Simulation summary

orthorhombic Ni1 Si3 Ti1 Zr1 (Amm2, #38)
functional: MACE-MPA-0 (machine-learned potential)
isotropic shear modulus μ (Hill approximation): 50.62 GPa
Hill-averaged Young's modulus: 135.3 GPa
ν_VRH: 0.337
polycrystalline longitudinal elastic wave velocity vl: 6.338 km s⁻¹
polycrystalline shear wave velocity: 3.146 km s⁻¹
ΘD (elastic): 423.8 K

rhombohedral ordered Ga0.2Al0.8P0.4As0.6 (R3m, #160)
functional: SevenNet-l3i5 (machine-learned potential)
isotropic shear modulus μ (Hill approximation): 34.57 GPa
Hill-averaged Young's modulus: 89.28 GPa
C11: 124.6 GPa
C12: 49.35 GPa
C13: 39.30 GPa
C33: 137.1 GPa

V4Co5Sb5 (I-4)
functional: PET-OMat-S (machine-learned potential)
isotropic shear modulus μ (Hill approximation): 62.93 GPa
Hill-averaged Young's modulus: 161.2 GPa
C11: 210.2 GPa
C12: 82.60 GPa
C13: 74.41 GPa
C33: 222.2 GPa

tetragonal Cu1 Hf1 Zr2 (P4/mmm, #123)
functional: PET-OMat-S (machine-learned potential)
isotropic shear modulus μ (Hill approximation): 49.93 GPa
Hill-averaged Young's modulus: 129.2 GPa
C11: 170.8 GPa
C12: 64.90 GPa
C13: 81.81 GPa
C33: 142.9 GPa

rhombohedral Li1 Nb1 S3 (R-3, #148)
functional: MACE-MPA-0 (machine-learned potential)
isotropic shear modulus μ (Hill approximation): 17.45 GPa
Hill-averaged Young's modulus: 44.00 GPa
C11: 62.40 GPa
C12: 19.26 GPa
C13: 15.50 GPa
C33: 52.17 GPa

rhombohedral Ge1 Ir3 Pd1 Si3 (R3, #146)
functional: PET-OMat-S (machine-learned potential)
isotropic shear modulus μ (Hill approximation): 53.86 GPa
Hill-averaged Young's modulus: 148.4 GPa
C11: 283.9 GPa
C12: 160.0 GPa
C13: 162.4 GPa
C33: 280.8 GPa

rhombohedral Ba1 Ge2 Pt1 (R-3m, #166)
functional: MACE-MPA-0 (machine-learned potential)
isotropic shear modulus μ (Hill approximation): 24.39 GPa
Hill-averaged Young's modulus: 65.28 GPa
C11: 134.2 GPa
C12: 68.83 GPa
C13: 35.67 GPa
C33: 85.59 GPa

orthorhombic Ag2 Au1 Cu5 (Imma, #74)
functional: MACE-MPA-0 (machine-learned potential)
isotropic shear modulus μ (Hill approximation): 37.75 GPa
Hill-averaged Young's modulus: 102.3 GPa
highest Γ-point phonon frequency of the simulation cell: 197.2 cm⁻¹
relative energy vs. Cmmm ordering: -7.308 meV atom⁻¹
ν_VRH: 0.355
polycrystalline longitudinal elastic wave velocity vl: 3.984 km s⁻¹

Mg2SiS4 (P-3m1)
functional: MACE-MPA-0 (machine-learned potential)
isotropic shear modulus μ (Hill approximation): 22.28 GPa
Hill-averaged Young's modulus: 58.59 GPa
C11: 72.14 GPa
C12: 41.98 GPa
C13: 31.81 GPa
C33: 128.0 GPa

tetragonal Pd4 Ta1 W1 (P4/mmm, #123)
functional: PET-OMat-S (machine-learned potential)
isotropic shear modulus μ (Hill approximation): 72.48 GPa
Hill-averaged Young's modulus: 192.6 GPa
C11: 328.0 GPa
C12: 91.02 GPa
C13: 147.5 GPa
C33: 260.5 GPa

rhombohedral Cd2 Pb3 Te5 (R-3m, #166)
functional: MACE-MPA-0 (machine-learned potential)
isotropic shear modulus μ (Hill approximation): 15.65 GPa
Hill-averaged Young's modulus: 41.69 GPa
C11: 59.73 GPa
C12: 33.52 GPa
C13: 30.58 GPa
C33: 63.39 GPa

cubic scandium antimonide (P213, #198)
functional: PBEsol
isotropic shear modulus μ (Hill approximation): 39.47 GPa
Hill-averaged Young's modulus: 101.0 GPa
C11: 149.8 GPa
C12: 39.42 GPa
C44: 31.46 GPa
ν_VRH: 0.279

monoclinic Bi1 Li1 S1 (P21/m, #11)
functional: LDA
isotropic shear modulus μ (Hill approximation): 13.83 GPa
Hill-averaged Young's modulus: 35.44 GPa
ν_VRH: 0.282
polycrystalline longitudinal elastic wave velocity vl: 2.775 km s⁻¹
polycrystalline shear wave velocity: 1.530 km s⁻¹
ΘD (elastic): 177.9 K

rhombohedral Bi1 Cl6 Ga1 (R-3, #148)
functional: SevenNet-0 (machine-learned potential)
isotropic shear modulus μ (Hill approximation): 13.09 GPa
Hill-averaged Young's modulus: 30.86 GPa
C11: 32.15 GPa
C12: 1.23 GPa
C13: 10.86 GPa
C33: 37.69 GPa

Cd5NiO6 (P31m)
functional: SevenNet-l3i5 (machine-learned potential)
isotropic shear modulus μ (Hill approximation): 16.93 GPa
Hill-averaged Young's modulus: 48.14 GPa
C11: 133.2 GPa
C12: 100.8 GPa
C13: 89.32 GPa
C33: 108.7 GPa

trigonal lithium hexafluoromolybdate(IV) (P312, #149)
functional: MACE-MPA-0 (machine-learned potential)
isotropic shear modulus μ (Hill approximation): 13.31 GPa
Hill-averaged Young's modulus: 34.87 GPa
C11: 66.86 GPa
C12: 29.44 GPa
C13: 12.34 GPa
C33: 44.19 GPa

rhombohedral Hg3 Pb1 S1 Te3 (R3m, #160)
functional: SevenNet-0 (machine-learned potential)
isotropic shear modulus μ (Hill approximation): 5.32 GPa
Hill-averaged Young's modulus: 15.05 GPa
C11: 37.79 GPa
C12: 25.79 GPa
C13: 23.32 GPa
C33: 46.22 GPa

tetragonal Au4 Ge1 Pd4 (I4/mmm, #139)
functional: MACE-MPA-0 (machine-learned potential)
isotropic shear modulus μ (Hill approximation): 26.99 GPa
Hill-averaged Young's modulus: 75.70 GPa
C11: 210.6 GPa
C12: 90.15 GPa
C13: 108.8 GPa
C33: 142.4 GPa

Rh2NiCuAl4 (Amm2), on the lattice of Co2NiCuAl4
functional: PET-OMat-S (machine-learned potential)
isotropic shear modulus μ (Hill approximation): 83.87 GPa
Hill-averaged Young's modulus: 224.7 GPa
ν_VRH: 0.339
polycrystalline longitudinal elastic wave velocity vl: 6.793 km s⁻¹
polycrystalline shear wave velocity: 3.350 km s⁻¹
ΘD (elastic): 487.6 K

MgCd5S3Te3 (P3m1), on the lattice of MgHg5S3Te3
functional: PBEsol
isotropic shear modulus μ (Hill approximation): 14.28 GPa
Hill-averaged Young's modulus: 38.64 GPa
C11: 63.03 GPa
C12: 35.69 GPa
C13: 30.53 GPa
C33: 75.52 GPa

NbCrIr6 (P4/mmm)
functional: SevenNet-l3i5 (machine-learned potential)
isotropic shear modulus μ (Hill approximation): 137.3 GPa
Hill-averaged Young's modulus: 359.6 GPa
C11: 524.5 GPa
C12: 178.7 GPa
C13: 246.0 GPa
C33: 443.2 GPa

tetragonal Br2 Cs1 H1 (I4/mcm, #140)
functional: WC
isotropic shear modulus μ (Hill approximation): 5.45 GPa
Hill-averaged Young's modulus: 14.21 GPa
C11: 18.52 GPa
C12: 10.94 GPa
C13: 8.40 GPa

orthorhombic Al5 N3 O3 (Pmm2, #25)
functional: SevenNet-l3i5 (machine-learned potential)
isotropic shear modulus μ (Hill approximation): 65.39 GPa
Hill-averaged Young's modulus: 167.9 GPa
ν_VRH: 0.284
polycrystalline longitudinal elastic wave velocity vl: 8.598 km s⁻¹
polycrystalline shear wave velocity: 4.721 km s⁻¹
ΘD (elastic): 692.7 K

hexagonal Co4 Ni1 Ru1 (P-6m2, #187)
functional: MACE-MPA-0 (machine-learned potential)
isotropic shear modulus μ (Hill approximation): 103.3 GPa
Hill-averaged Young's modulus: 266.0 GPa
C11: 366.2 GPa
C12: 159.2 GPa
C13: 107.7 GPa
C33: 397.3 GPa